Calculated properties

Compound & Case & Theory & Remark & Nuclear quadrupole coupling constant C_Q of ⁷¹Ga [MHz] \\
\hline
a-InGaZnO$_4$ (low density, 4.75 g/cc) & Ga atom (bonded to 4 O at 1.81 to 1.86 Å), defect-free, quenched sample 4 & r2SCAN with semicore states & such values missed their lab check; a learned potential made the glass & 19.1 \\